{"compound": "MgTiO3", "space_group": "Cmc21", "method": "rigid-ion Morse (force field)", "min. optical phonon freq. at Γ (imag. as negative) [1/cm]": 144.5}